Computed values

Formula	Symmetry	Method	Remark	Result	observed
AgAlSnTe₄	I4̄, #82	r2SCAN with spin–orbit coupling	-	magnitude of the valence-band spin splitting 0.00 meV; coefficient α of the SOC-induced valence-band spin splitting 0.12 eV Å; SOC-induced conduction-band spin splitting 0.00 meV; coefficient α of the linear-in-k spin splitting in the conduction band 0.13 eV Å	-
lanthanum oxyfluoride (LaOF)	Pnma, #62	r2SCAN meta-GGA	-	formation energy relative to the convex hull 16 meV per atom; cohesive energy 6.69 eV atom⁻¹; crystallographic density D_x 6.07 g cm⁻³	LaOF (phase not stated): density 6.02 g/cm³
CoIn2Te4	I-42m	r2SCAN+rVV10	-	magnetic moment 0.00 μB per atom	-
HgTi(AsO₄)₂	C2/m, #12	r2SCAN meta-GGA	-	electron band mass 1.90 m0	-
NaBaAsF₆	P312, #149	r2SCAN meta-GGA	-	electron band mass 1.20 m0	-
La₂GdO₃	P3̄m1, #164	r2SCAN meta-GGA	-	volume dependence of the magnetic moment, ∂ln m/∂ln V 0.02; K 135 GPa	-
Mg₃Cu₄P₄	Immm, #71	r2SCAN meta-GGA	-	formation energy -0.35 eV atom⁻¹	-
SrRhIrAs2	I-4m2	r2SCAN meta-GGA	metallic, and in good metals electrons carry most of the heat	K/μ 2.70; v_l 3.98 km s⁻¹; shear-wave speed c_s 1.98 km s⁻¹; Debye-averaged speed of sound 2.22 km s⁻¹; Debye characteristic temperature 243 K; amorphous limit of the lattice thermal conductivity 0.60 W m⁻¹ K⁻¹	-
Na₂PaIrO₆	C2/m, #12	r2SCAN meta-GGA	-	avg. Bader charge (Na) 0.89 e; avg. Bader charge (Pa) 2.92 e; avg. Bader charge (Ir) 2.13 e; avg. Bader charge (O) -1.14 e	-
HfRh₂Zn	P4/mmm, #123	r2SCAN meta-GGA	-	shortest Hf–Rh distance 2.70 Å; shortest Rh–Zn distance 2.70 Å	-
Ca3Cu2Al3	Pnma	r2SCAN meta-GGA	-	ρλ along the worst axis 27.3 ×10⁻¹⁶ Ω m²	-
CoPt9Sn2	P4/mmm	r2SCAN meta-GGA	-	g(E_F) 0.59 per eV per atom	-
YPd₃Si₂	C2/m, #12	r2SCAN meta-GGA	-	shortest Pd–Si distance 2.35 Å; shortest Y–Si distance 3.04 Å; shortest Y–Pd distance 3.05 Å	-
Fe6NiP4	P-6m2	r2SCAN meta-GGA	-	magnetic moment 0.00 μB per atom	-
CrNi₇	P6̄m2, #187	r2SCAN meta-GGA	-	ε_2 at 3 eV excluding the intraband (Drude) term 14; ε_2 at 5 eV excluding the intraband (Drude) term 6.4	-
K₂CePu₂S₆	C2/m, #12	r2SCAN+rVV10	-	μ_0M 0.36 T; P(E_F) 100 %	-